a free-standing (011) film of 8 cation layers cut from polar orthorhombic (Pca21) Hf0.5Zr0.5O2 (polar axis c, Hf and Zr in alternate planes, at -1.5% biaxial strain, with 1 × (OH⁻ added on the positive face and H⁺ added on the negative face) per 36 Å² cell) was studied in r2SCAN+rVV10 (remark: not checked against measurements), where its polar displacement in the film's middle as a share of the bulk's (along the bulk's direction) equals 105 %, its polar displacement of the cations relative to the anions in the film's middle (in-plane magnitude) equals 0.214 Å and its polar displacement of the cations relative to the anions in the film's middle (toward the positive face) equals 0.226 Å.